First-principles data

GGA-PBEsol run on AgPtGa8 (C222) finished: density of states within about 0.4 eV of the Fermi level = 0.356 states/eV per atom
GGA-PBEsol run on InCu3O2 (R-3m), neutral O self-interstitial (O_i), calculated in a cell of 24 atoms finished: density of states within about 0.4 eV of the Fermi level = 0.241 states/eV per atom
WC run on HfWO4 (Cmmm), In substituting for W, 1 in 4 finished: density of states within about 0.4 eV of the Fermi level = 0.466 states/eV per atom
r2SCAN+SOC run on Ti2GaAl (Pmmm), neutral Ga vacancy, 32-atom cell finished: density of states within about 0.4 eV of the Fermi level = 0.776 states/eV per atom
GGA-PBE run on ordered Sn0.125Ge0.875 (R3m), Ga substitutional on Sn (Ga_Sn), substitution level 1/4 finished: density of states within about 0.4 eV of the Fermi level = 0.096 states/eV per atom
MS2 run on Ge2Ti2Te5 (P-3m1) finished: density of states within about 0.4 eV of the Fermi level = 0.612 states/eV per atom
LDA run on NbSnS3Se (P3m1), W substituting for Nb, 1 in 4 finished: density of states within about 0.4 eV of the Fermi level = 0.332 states/eV per atom
GGA-PBEsol run on PtCuAl4 (I422), neutral Al on the Cu site (Al_Cu), calculated in a cell of 24 atoms finished: density of states within about 0.4 eV of the Fermi level = 0.360 states/eV per atom
GGA-PBE run on Li2AgP (P63/mmc) finished: density of states within about 0.4 eV of the Fermi level = 0.074 states/eV per atom
GGA-PBEsol run on Hf3W3C5 (Cm), neutral W on the Hf site (W_Hf) (site 2 of 2), calculated in a cell of 33 atoms finished: density of states within about 0.4 eV of the Fermi level = 0.356 states/eV per atom
r²SCAN run on Ti2Mo2CN (I-4m2), neutral Mo vacancy defect (Vac_Mo), calculated in a cell of 30 atoms finished: density of states within about 0.4 eV of the Fermi level = 0.589 states/eV per atom
r²SCAN run on In2Ga4PSb5 (Pm), Cd substitutional on In (Cd_In) (next to 4 Sb), substitution level 1/4 finished: density of states within about 0.4 eV of the Fermi level = 0.144 states/eV per atom